Calculated properties

r2SCAN gives Ga₂Al₅Ge₃Sb₆ (space group Imm2, #44) a heat of formation of -0.1 eV per atom.

r²SCAN+rVV10 gives LiCl3·2H2O (space group P2/m) a heat of formation of -1.1 eV per atom.